[r2SCAN+rVV10 with HSE06 band edges] monoclinic arsenic selenide, interstitial Mo atom, chemical potentials referenced to the elemental phases (remark: a lower state may be missing; not checked against measurements): defect formation energy at mid-gap = 1.22 eV, equilibrium charge state for a mid-gap Fermi level = 0.00 e
[DFT (PBEsol)] C-for-Si substitution at the (113) twin boundary of C54-TiSi2, 1.4 solutes/nm², a < b < c setting (remark: not checked against measurements): most-stable-site segregation energy, bulk TiSi2 same-site reference, negative when bound = -1.90 eV
[r2SCAN ΔSCF] BN (F-43m), C on B's site next to interstitial H, charge 0, atom: N with 1 H at 1.27 Å and 3 B at 1.47 Å, 1.3 Å from the defect (remark: such values missed their lab check): N 1s core-level shift relative to the perfect crystal = -2.26 eV, initial-state component of the nitrogen 1s XPS chemical shift, referenced to the defect-free host = -2.35 eV, final-state term of the N 1s CLS (referenced to the defect-free bulk) = 0.09 eV
[r2SCAN meta-GGA] amorphous InGaZnO4 quenched at 270 K/ps, 20 O atoms (those within 4 Å of the defect) at an O vacancy holding one H (charge +1; as H on metal; the missing O was bonded to 1 In and 3 Zn; nearest metals Zn at 1.9 Å, Zn at 2.3 Å, In at 2.6 Å, Zn at 2.9 Å and Ga at 3.2 Å) (remark: not checked against measurements; a learned potential made the glass; includes a lasting rearrangement of the glass; without the cell's charged background, about 0.2 eV higher per unit of positive charge): average initial-state O 1s core-level binding energy shift relative to the same atoms in the defect-free structure = -0.24 eV
[r2SCAN meta-GGA] wurtzite Al0.83Sc0.17N with La on 12.5% of the cation sites, stress-free, one quasi-random Al34Sc8La6N48 cell (remark: the same calculation in r2SCAN+rVV10 missed its lab check): kt2 (electromechanical coupling) = 11.6 %
[r2SCAN meta-GGA] Mn at the (11-23)[1-100] symmetric tilt grain boundary in hcp Ru, one solute atom per 0.83 nm² (remark: not checked against measurements; the host has moments that may be an artifact): E_seg^FS (substitutional site in bulk Ru → most stable site on either fracture surface, negative = bound) = -1.18 eV
[LAK] an O vacancy in a stack of amorphous Al2O3 between Mo(110) electrodes with 6.2 more O per nm², 3.7 Å from the electrode's outer plane at interface 1, in the amorphous Al2O3, at a site bonded to 3 Al, 8.9×10¹³ per cm² (remark: one site in one model; includes a wider rearrangement of the stack; not checked against measurements): defect formation energy at the electrode Fermi level, referenced to O2 molecules = 7.03 eV, energy to transfer this site's O into an inner interstitial site of the electrode (negative if energetically favourable) = 6.00 eV, relocation energy of oxygen from this site to the nearest interface (negative if favorable) = 2.37 eV
[ωB97X-D3(BJ)] gaseous ZrCl3(Me-amd)⁻, doublet, anion of: trichloro(N,N'-dimethylacetamidinato)zirconium: zero-point vibrational energy = 3.662 eV
[harmonic transition-state theory on rev-vdW-DF2] the reaction CH3CCH2* + O* → CH3CCH* + OH* on Mo(110) (remark: this method missed its lab check on barriers; a lower path, on which other bonds change too, may exist): log10 of the forward rate constant in s⁻¹ at 200 °C, per site at unit coverages = 0.9, log10 of the forward rate constant in s⁻¹ at 300 °C, per site at unit coverages = 3.1, log10 of the forward rate constant in s⁻¹ at 400 °C, per site at unit coverages = 4.7, log10 of the reverse rate constant in s⁻¹ at 300 °C, per site at unit coverages = 2.8
[CCSD(T)//PBE0-D3(BJ)] the gas-phase reaction ScCl3(AsH3) → ScCl3 + AsH3 (remark: not checked against measurements): ΔH_diss(298 K) of the bond = 80.9 kJ/mol
[B2GP-PLYP-D3(BJ)//ωB97X-D3(BJ)] gas-phase dissociative ionization e⁻ + Ni(MeCp)F → Ni(MeCp)⁺ + F + 2 e⁻ (remark: not checked against measurements; a ground state's spin is unsure): 0 K thermochemical threshold energy = 11.88 eV
[ωB97M-V//ωB97X-D3(BJ)] the gas-phase dissociative ionization e⁻ + Mo(PMe3) → Mo⁺ + PMe3 + 2 e⁻ (remark: not checked against measurements; a ground state's spin is unsure): 0 K thermochemical threshold energy = 7.30 eV
[ωB97M-V with measured sublimation enthalpies] reaction Rh(CH2CHCH2)3(g) + 18 N2O(g) → Rh(s) + 9 CO2(g) + 15/2 H2(g) + 18 N2(g) (remark: this method missed its lab check): enthalpy change of the reaction at 298 K = -55.43 eV
[r2SCAN+rVV10] wurtzite AlN with Gd on 16.7% of the cation sites, (0001) film at -2% biaxial strain, one quasi-random Al40Gd8N48 cell, lowest unconstrained path found for polarization reversal in 48 formula units (remark: not checked against measurements): polarization reversal barrier = 73.0 meV per formula unit
[r2SCAN+rVV10 with HSE06 band edges] rhombohedral antimony(III) telluride (R-3m), Ru atom occupying a Sb lattice site (remark: this method missed its lab check): most positive stable charge = 0.00 e, lowest thermodynamically stable charge state = -1 e
[PBEsol at r2SCAN's lattice] m-hafnia, interstitial H atom, charge +1, C1 symmetry, local vibrational mode: the highest of 2, mainly a stretch of O-H: harmonic wavenumber ν̃ = 3244 cm-1
[DD-PBE0] substitutional N at the O site in a-InGaZnO with In:Ga:Zn = 1:4:1, at an O site with original bond lengths of 1.83 and 1.87 Å (Ga–O) and 2.25 Å (In–O) (remark: a learned potential made the glass; not checked against measurements, and a related check on crystals missed; one site in one model): charge-state transition level (-1/+1) under the CBM = 1.73 eV, charge-state transition level (-1/+1) referenced to the VBM = 2.61 eV
[optB88-vdW//r2SCAN+rVV10] bare copper(111), reaction [C4H9S]* + Ru(dmbd)(CO)3 → [C4H9S]Ru(dmbd)(CO)2* + CO (Ru(dmbd)(CO)3 = tricarbonyl(2,3-dimethylbutadiene)ruthenium) at a full inhibitor layer of butanethiol (bound by BuSH → C4H9S* + ½ H2; 6.1 per nm²), less one molecule per cell,, in-plane cell area 1.48 nm² (remark: not checked against measurements; a higher saddle may lie on the way; a spectator ligand has slipped on or left its metal): ETS relative to the separated reactants = 2.83 eV, activation energy from the adsorbed state = 3.64 eV
[RPBE] scandium trialuminide (Pm-3m), Ga atom occupying a Sc lattice site (remark: not checked against measurements): E_f − E_f,min for Ga sites, Al-rich limit bounded by zero native defect formation energy = 0.20 eV, E_f − E_f,min for Ga sites, Sc-rich limit bounded by zero native defect formation energy = 3.17 eV, ΔEf relative to the most stable Ga site (midpoint chemical potentials) = 1.69 eV
[DFT-LDA] monoclinic P21/c Hf0.5Zr0.5O2 with 6.25% cation-site Sm doping and 1.56% of O sites vacant for charge compensation, 0 GPa, Hf15Zr15Sm2O63 quasirandom supercell, single configuration (remark: not checked against measurements; 4f levels left out): theoretical band-gap energy (counting any defect levels) = 3.7 eV
[ωB97M-V//ωB97X-D3(BJ)] Ge(OAc)⁺ + OAc + 2e⁻ channel in electron ionization of gas-phase Ge(OAc)2 (remark: not checked against measurements): 0 K thermochemical threshold energy = 10.94 eV
[HSE06 on r2SCAN geometries] indium zinc oxide (amorphous, 1 In per 2 Zn), In atom (bonded to 4 O; to 6 O without the defect; 2.47 Å from the defect) at an O vacancy (charge 0; the missing O was bonded to 4 In; nearest metals In at 1.7 Å, In at 1.8 Å, In at 2.5 Å, Zn at 2.9 Å and In at 2.9 Å) (remark: such values missed their lab check, which had only other elements; a learned potential made the glass; includes a lasting rearrangement of the glass): QCC C_Q for In-115 = -283 MHz
[HISS] alpha-quartz silicon dioxide, Pd atom occupying a Si lattice site, spin state with total moment 0 μB for defect charge -2 and 1 μB for defect charge -3 (remark: a lower electronic state was found; an unsure charge correction; one vibration describes it poorly; a lower state was found; such values missed their lab check): electron–phonon coupling strength (Huang–Rhys factor) in charge state -2, from the geometry of charge state -3 = 82, effective phonon frequency ħΩ for charge state -2 in the -2/-3 configuration coordinate diagram = 19 meV, electron–phonon coupling strength (Huang–Rhys factor) in charge state -3, from the geometry of charge state -2 = 86, effective phonon frequency ħΩ for charge state -3 in the -2/-3 configuration coordinate diagram = 18 meV, luminescence band width at 0 K for capture of a hole by the defect with charge -3 = 0.53 eV
[binary-encounter-Bethe (BEB) theory on Hartree-Fock orbitals with an ωB97M-V threshold] gaseous PbF4, name: lead tetrafluoride (remark: not checked against measurements; too low, as an outer core shell is left out): maximum total EI cross section = 6.74 Å², position of the maximum in the electron ionisation cross-section = 115 eV